First-principles data

amorphous In-Zn mixed oxide with a molar In-to-Zn ratio of 1:2, O atom (bonded to 1 In and 3 Zn; 3.11 Å from the defect) at an O vacancy (charge 0; the missing O was bonded to 2 In and 2 Zn; nearest metals In at 1.8 Å, Zn at 1.8 Å, Zn at 2.5 Å, In at 2.7 Å and Zn at 3.1 Å) by r2SCAN (remark: not checked against measurements; a learned potential made the glass; with the core hole its sign may differ) -> initial-state O 1s core-level shift (CLS) from the mean O binding energy in the defect-free film -0.16 eV, O 1s BE shift (initial state only, same atom, defective minus pristine) 0.18 eV
amorphous In-Ga-Zn oxide (In:Ga:Zn = 3:2:1), O atom (neighbours Ga at 1.86 Å (which has 5 O), Zn at 2.05 Å (4 O), In at 2.14 Å (5 O), In at 2.30 Å (6 O); 2.92 Å from the defect) at an O vacancy holding two H (charge 0; as two H on metals; the missing O was bonded to 2 In and 2 Ga; nearest metals Ga at 1.6 Å, Ga at 1.9 Å, In at 2.9 Å, In at 3.4 Å and In at 3.5 Å) by r2SCAN (remark: not checked against measurements; a learned potential made the glass; includes a lasting rearrangement of the glass; with the core hole its sign may differ) -> initial-state O 1s core-level shift (CLS) from the mean O binding energy in the defect-free film 0.99 eV, O 1s BE shift (initial state only, same atom, defective minus pristine) 0.99 eV
amorphous multicomponent oxide with In, Ga and Zn cations in a mole ratio of 10:1:1, O atom (bonded to 2 In and 1 Ga; to 3 In and 1 Ga without the defect; 2.99 Å from the defect) at interstitial H (charge +1; as a hydroxyl; nearest metals In at 2.8 Å, In at 2.9 Å, In at 2.9 Å, In at 3.0 Å and In at 3.0 Å) by r2SCAN (remark: not checked against measurements; a learned potential made the glass; includes a lasting rearrangement of the glass; without the cell's charged background, about 0.2 eV higher per unit of positive charge; with the core hole its sign may differ) -> initial-state O 1s core-level shift (CLS) from the mean O binding energy in the defect-free film 0.46 eV, O 1s BE shift (initial state only, same atom, defective minus pristine) -0.02 eV
amorphous In-Ga mixed oxide with a molar In-to-Ga ratio of 2:1, O atom (bonded to 2 In and 1 Ga; to 3 In and 1 Ga without the defect; 2.90 Å from the defect) at an O vacancy (charge 0; the missing O was bonded to 2 In and 1 Ga; nearest metals In at 1.7 Å, In at 1.9 Å, Ga at 2.0 Å, In at 3.6 Å and In at 3.8 Å) by r2SCAN (remark: not checked against measurements; a learned potential made the glass; with the core hole its sign may differ) -> initial-state O 1s core-level shift (CLS) from the mean O binding energy in the defect-free film 0.11 eV, O 1s BE shift (initial state only, same atom, defective minus pristine) 0.06 eV
amorphous Ga-Zn mixed oxide with a molar Ga-to-Zn ratio of 5:1, O atom (bonded to 3 Ga; 3.15 Å from the defect) at an O vacancy holding one H (charge +1; as H on metal; the missing O was bonded to 2 Ga and 1 Zn; nearest metals Ga at 2.0 Å, Ga at 2.0 Å, Zn at 2.6 Å, Ga at 3.1 Å and Ga at 3.3 Å) by r2SCAN (remark: not checked against measurements; a learned potential made the glass; without the cell's charged background, about 0.2 eV higher per unit of positive charge; with the core hole its sign may differ) -> initial-state O 1s core-level shift (CLS) from the mean O binding energy in the defect-free film -0.22 eV, O 1s BE shift (initial state only, same atom, defective minus pristine) 0.10 eV
amorphous In-Ga-Zn oxide (In:Ga:Zn = 4:2:3), O atom (bonded to 2 Ga and 1 Zn; to 2 Ga and 2 Zn without the defect; 3.12 Å from the defect) at an O vacancy holding one H (charge -1; as H on metal; the missing O was bonded to 1 In, 1 Ga and 2 Zn; nearest metals Ga at 1.7 Å, Zn at 1.9 Å, Zn at 1.9 Å, In at 2.6 Å and Ga at 3.2 Å) by r2SCAN (remark: not checked against measurements; a learned potential made the glass; metals trap two of the electrons, and in HSE06 such forms are almost never as stable as charge +1; without the cell's charged background, about 0.2 eV higher per unit of positive charge; with the core hole its sign may differ) -> initial-state O 1s core-level shift (CLS) from the mean O binding energy in the defect-free film 0.64 eV, O 1s BE shift (initial state only, same atom, defective minus pristine) -0.15 eV
amorphous In-Ga mixed oxide with a molar In-to-Ga ratio of 1:2, O atom (bonded to 2 Ga; 3.40 Å from the defect) at an O vacancy holding one H (charge -1; as H on metal; the missing O was bonded to 3 Ga; nearest metals Ga at 1.9 Å, Ga at 2.2 Å, Ga at 2.5 Å, Ga at 2.5 Å and Ga at 2.9 Å) by r2SCAN (remark: not checked against measurements; a learned potential made the glass; metals trap two of the electrons, and in HSE06 such forms are almost never as stable as charge +1; includes a lasting rearrangement of the glass; without the cell's charged background, about 0.2 eV higher per unit of positive charge; with the core hole its sign may differ) -> initial-state O 1s core-level shift (CLS) from the mean O binding energy in the defect-free film -1.07 eV, O 1s BE shift (initial state only, same atom, defective minus pristine) -0.26 eV
amorphous In-Ga-Zn oxide (In:Ga:Zn = 1:4:1), O atom (bonded to 2 Ga and 1 Zn; to 2 Ga and 2 Zn without the defect; 2.62 Å from the defect) at an O vacancy holding one H (charge -1; as H on metal; the missing O was bonded to 1 In, 1 Ga and 2 Zn; nearest metals Zn at 1.9 Å, Zn at 2.0 Å, Ga at 2.2 Å, In at 2.2 Å and Ga at 3.4 Å) by r2SCAN (remark: not checked against measurements; a learned potential made the glass; metals trap two of the electrons, and in HSE06 such forms are almost never as stable as charge +1; includes a lasting rearrangement of the glass; without the cell's charged background, about 0.2 eV higher per unit of positive charge; with the core hole its sign may differ) -> initial-state O 1s core-level shift (CLS) from the mean O binding energy in the defect-free film -0.14 eV, O 1s BE shift (initial state only, same atom, defective minus pristine) 0.11 eV
amorphous Ga-Zn mixed oxide with a molar Ga-to-Zn ratio of 2:1, O atom (bonded to 2 Ga and 1 Zn; 2.59 Å from the defect) at interstitial H (charge -1; as a hydroxyl; nearest metals Ga at 2.2 Å, Ga at 2.2 Å, Zn at 2.4 Å, Ga at 2.9 Å and Ga at 3.1 Å) by r2SCAN (remark: not checked against measurements; a learned potential made the glass; metals trap two of the electrons; without the cell's charged background, about 0.2 eV higher per unit of positive charge; with the core hole its sign may differ) -> initial-state O 1s core-level shift (CLS) from the mean O binding energy in the defect-free film -0.06 eV, O 1s BE shift (initial state only, same atom, defective minus pristine) 0.16 eV
amorphous multicomponent oxide with In, Ga and Zn cations in a mole ratio of 2:1:2, O atom (bonded to 2 In, 1 Ga and 1 Zn; 3.32 Å from the defect) at interstitial H (charge +1; as a hydroxyl; nearest metals Zn at 2.4 Å, Zn at 2.4 Å, In at 2.5 Å, In at 2.6 Å and Ga at 2.7 Å) by r2SCAN (remark: not checked against measurements; a learned potential made the glass; without the cell's charged background, about 0.2 eV higher per unit of positive charge; with the core hole its sign may differ) -> initial-state O 1s core-level shift (CLS) from the mean O binding energy in the defect-free film -0.35 eV, O 1s BE shift (initial state only, same atom, defective minus pristine) 0.12 eV
amorphous In-Ga mixed oxide with a molar In-to-Ga ratio of 1:5, O atom (bonded to 3 Ga; 3.47 Å from the defect) at an O vacancy (charge +2; the missing O was bonded to 3 Ga; nearest metals Ga at 1.9 Å, Ga at 1.9 Å, Ga at 2.0 Å, Ga at 3.5 Å and Ga at 3.6 Å) by r2SCAN (remark: not checked against measurements; a learned potential made the glass; without the cell's charged background, about 0.2 eV higher per unit of positive charge; with the core hole its sign may differ) -> initial-state O 1s core-level shift (CLS) from the mean O binding energy in the defect-free film 0.28 eV, O 1s BE shift (initial state only, same atom, defective minus pristine) -0.17 eV
amorphous Ga-Zn mixed oxide with a molar Ga-to-Zn ratio of 1:5, O atom (bonded to 4 Zn; to 5 Zn without the defect; 1.88 Å from the defect) at interstitial H (charge -1; as a hydroxyl; nearest metals Zn at 2.5 Å, Zn at 2.6 Å, Zn at 2.7 Å, Zn at 2.8 Å and Zn at 2.9 Å) by r2SCAN (remark: not checked against measurements; a learned potential made the glass; metals trap two of the electrons, and in HSE06 such forms are almost never as stable as charge +1; includes a lasting rearrangement of the glass; without the cell's charged background, about 0.2 eV higher per unit of positive charge; with the core hole its sign may differ) -> initial-state O 1s core-level shift (CLS) from the mean O binding energy in the defect-free film -0.33 eV, O 1s BE shift (initial state only, same atom, defective minus pristine) 0.16 eV
amorphous In-Zn mixed oxide with a molar In-to-Zn ratio of 2:1, O atom (bonded to 3 In; 2.91 Å from the defect) at an O vacancy holding one H (charge -1; as H on metal; the missing O was bonded to 3 In and 1 Zn; nearest metals In at 1.8 Å, In at 2.3 Å, Zn at 2.7 Å, In at 3.7 Å and In at 3.8 Å) by r2SCAN (remark: not checked against measurements; a learned potential made the glass; it may ionize in a larger cell; metals trap two of the electrons, and in HSE06 such forms are almost never as stable as charge +1; without the cell's charged background, about 0.2 eV higher per unit of positive charge; with the core hole its sign may differ) -> initial-state O 1s core-level shift (CLS) from the mean O binding energy in the defect-free film 0.19 eV, O 1s BE shift (initial state only, same atom, defective minus pristine) 0.50 eV
amorphous In-Ga mixed oxide with a molar In-to-Ga ratio of 3:1, O atom (bonded to 4 In; 3.65 Å from the defect) at interstitial H (charge +1; as a hydroxyl; nearest metals In at 2.4 Å, In at 2.6 Å, Ga at 2.8 Å, In at 2.8 Å and In at 3.0 Å) by r2SCAN (remark: not checked against measurements; a learned potential made the glass; includes a lasting rearrangement of the glass; without the cell's charged background, about 0.2 eV higher per unit of positive charge; with the core hole its sign may differ) -> initial-state O 1s core-level shift (CLS) from the mean O binding energy in the defect-free film 0.19 eV, O 1s BE shift (initial state only, same atom, defective minus pristine) 0.06 eV
am-InGaZnO4, O atom (bonded to 3 In; 3.32 Å from the defect) at an O vacancy with one H 2.3 Å away (charge -1; as H on metal; the missing O was bonded to 3 In and 1 Ga; the metals nearest to the vacant site are In at 1.9 Å, In at 1.9 Å, Ga at 2.1 Å, In at 2.6 Å and Ga at 3.6 Å) by r2SCAN (remark: not checked against measurements; a learned potential made the glass; it may ionize in a larger cell; metals trap two of the electrons, and in HSE06 such forms are almost never as stable as charge +1; without the cell's charged background, about 0.2 eV higher per unit of positive charge; with the core hole its sign may differ) -> initial-state O 1s core-level shift (CLS) from the mean O binding energy in the defect-free film -0.62 eV, O 1s BE shift (initial state only, same atom, defective minus pristine) -0.07 eV
amorphous In-Ga-Zn oxide (In:Ga:Zn = 1:2:1), O atom (bonded to 2 In, 1 Ga and 1 Zn; to 2 In and 1 Ga without the defect; 3.69 Å from the defect) at an O vacancy holding one H (charge +1; as H on metal; the missing O was bonded to 2 Ga and 1 Zn; nearest metals Ga at 1.7 Å, Zn at 2.2 Å, Ga at 2.9 Å, Ga at 3.0 Å and Zn at 3.3 Å) by r2SCAN (remark: not checked against measurements; a learned potential made the glass; includes a lasting rearrangement of the glass; without the cell's charged background, about 0.2 eV higher per unit of positive charge; with the core hole its sign may differ) -> initial-state O 1s core-level shift (CLS) from the mean O binding energy in the defect-free film 0.24 eV, O 1s BE shift (initial state only, same atom, defective minus pristine) 0.62 eV
amorphous Ga-Zn mixed oxide with a molar Ga-to-Zn ratio of 1:1, O atom (bonded to 1 Ga and 2 Zn; 3.13 Å from the defect) at an O vacancy holding one H (charge +1; as H on metal; the missing O was bonded to 1 Ga and 3 Zn; nearest metals Zn at 2.0 Å, Zn at 2.0 Å, Ga at 2.1 Å, Zn at 2.1 Å and Ga at 3.2 Å) by r2SCAN (remark: not checked against measurements; a learned potential made the glass; without the cell's charged background, about 0.2 eV higher per unit of positive charge; with the core hole its sign may differ) -> initial-state O 1s core-level shift (CLS) from the mean O binding energy in the defect-free film -0.15 eV, O 1s BE shift (initial state only, same atom, defective minus pristine) -0.30 eV
amorphous In-Zn mixed oxide with a molar In-to-Zn ratio of 5:1, O atom (of a hydroxyl; neighbours In at 2.15 Å (which has 5 O), In at 2.23 Å (5 O), In at 2.44 Å (6 O); H at 0.983 Å; 0.98 Å from the defect) at interstitial H (charge +1; as a hydroxyl; nearest metals In at 2.6 Å, In at 2.8 Å, In at 2.9 Å, In at 2.9 Å and In at 3.1 Å) by r2SCAN (remark: not checked against measurements; a learned potential made the glass; without the cell's charged background, about 0.2 eV higher per unit of positive charge; with the core hole its sign may differ) -> initial-state O 1s core-level shift (CLS) from the mean O binding energy in the defect-free film 1.01 eV, O 1s BE shift (initial state only, same atom, defective minus pristine) 1.53 eV